First-principles data

the reaction Ti(CH3CH(CH2)CH3)(CH3)Cl2* → Ti(CH3)Cl2* + CH3CH(CH2)CH3* on Al-terminated γ-TiAl(110)
functional: RPBE//rev-vdW-DF2
remark: this method puts whole depositions too far uphill; may include the slab's own magnetism
reaction energy E_rxn, non-interacting separate adsorbates: -0.09 eV

amorphous InGaZnO4, Zn atom (bonded to 4 O; 3.83 Å from the defect) at an O vacancy (charge 0; the missing O was bonded to 1 In, 1 Ga and 2 Zn; nearest metals Zn at 1.5 Å, Ga at 2.0 Å, Zn at 2.3 Å, In at 2.9 Å and Ga at 3.3 Å)
functional: DFT-r2SCAN
remark: such values missed their lab check; a learned potential made the glass
nuclear quadrupole coupling constant C_Q of ⁶⁷Zn: 20.0 MHz
quadrupole asymmetry parameter η: 0.24